Computed values

With N12, we obtain for Ir1 O6 Pd1 Sr1 (P312, No. 149) a largest single-site spin moment (m_max) of 1.295 μ_B.
With DFT (PBEsol), we obtain for triclinic Ag₂Mo₂O₇ (+2% biaxial strain parallel to (100)) (remark: doubtful) a hole effective mass (harmonic mean over directions) of 2.251 m0.